Computed values

- rhombohedral ZrNbC2 in #166: LDA (remark: doubtful: it includes the strain energy of another functional's geometry) E_f -0.80 eV atom⁻¹
- cubic Ba2BiTaO6: LDA (remark: doubtful: it includes the strain energy of another functional's geometry) E_f -2.93 eV atom⁻¹
- trigonal Zn6SSe5 in #156: LDA E_f -0.64 eV atom⁻¹
- trigonal ordered In0.5Al0.5Sb in #156: SevenNet-l3i5 (machine-learned potential) E_f -0.13 eV atom⁻¹
- orthorhombic AgCuO in #63: SevenNet-0 (machine-learned potential) (remark: doubtful: it relaxed to a cell whose proportions differ from the given one's by over 8%) E_f -0.24 eV atom⁻¹
- trigonal MgCd2S3 in #156: PBEsol E_f -0.88 eV atom⁻¹
- hexagonal La5Si3 in #193: PBEsol E_f -0.55 eV atom⁻¹
- alpha-PbF2 in #62: PBE (remark: doubtful: it includes the strain energy of another functional's geometry) E_f -2.38 eV atom⁻¹ [observed: formation enthalpy -664 kJ/mol, or -2.294 eV/atom (orthorhombic)]
- trigonal ordered TiS0.5SeTe0.5 in #164: PBEsol (remark: doubtful: it includes the strain energy of another functional's geometry) E_f -0.99 eV atom⁻¹
- tetragonal BaPbSn2O6 in #123: PBEsol E_f -1.87 eV atom⁻¹
- cubic TiCo2Be in #225: PET-OMat-S (machine-learned potential) E_f -0.44 eV atom⁻¹
- tetragonal TmPt3Ni12 in #123: PBE E_f -0.11 eV atom⁻¹
- tetragonal ordered Ba0.5Ca0.5HfO3 in #121: r2SCAN E_f -3.60 eV atom⁻¹
- Sn2W2S7Se in Pm: LDA (remark: doubtful: it includes the strain energy of another functional's geometry) E_f -0.44 eV atom⁻¹
- monoclinic ordered Si0.5Ge2.5Sb4 in #6: rev-vdW-DF2 (remark: doubtful: it includes the strain energy of another functional's geometry) E_f 0.32 eV atom⁻¹
- NbTi3Si8 in Pmm2: PBEsol E_f -0.63 eV atom⁻¹
- rhombohedral ordered In0.5Ga0.5AlS3 in #146: MACE-MPA-0 (machine-learned potential) E_f -0.73 eV atom⁻¹
- monoclinic LiAgGeS3 in #4: PBE E_f -0.58 eV atom⁻¹
- monoclinic ordered Hg0.5Zn0.5Se in #12: PET-OMat-S (machine-learned potential) (remark: doubtful: it includes the strain energy of another functional's geometry) E_f -0.20 eV atom⁻¹
- tetragonal ordered Ta0.5Nb0.5Ru in #123: MACE-MPA-0 (machine-learned potential) E_f -0.28 eV atom⁻¹
- Co8PN in P-42m: PBEsol E_f 0.23 eV atom⁻¹
- monoclinic RuPdNi2Ge4 in #6: PBE E_f -0.26 eV atom⁻¹
- monoclinic TiNbAl6 in #12: PBEsol E_f -0.42 eV atom⁻¹
- tetragonal VZn2Al in #123: PET-MAD-S 1.6 (machine-learned potential) E_f -0.19 eV atom⁻¹
- BaNiO3-type BaZrSe3: PBE E_f -1.62 eV atom⁻¹
- ordered W0.5Mo0.5Se0.5Te1.5, 2D slab: LDA E_f -0.25 eV atom⁻¹
- MoVC2 in Pmma: PBE E_f -0.11 eV atom⁻¹
- W3Pt2Si4 in C2/m: r2SCAN E_f -0.01 eV atom⁻¹
- trigonal Mg2CdZn3O6 in #156: MACE-MPA-0 (machine-learned potential) E_f -1.88 eV atom⁻¹
- InGaTe3 in P63/mmc: r2SCAN E_f -0.18 eV atom⁻¹
- hexagonal YIn2Bi2As in #187: MACE-MPA-0 (machine-learned potential) (remark: doubtful: it includes the strain energy of another functional's geometry) E_f -0.22 eV atom⁻¹
- tetragonal Mo2AuGa in #123: revPBE E_f 0.17 eV atom⁻¹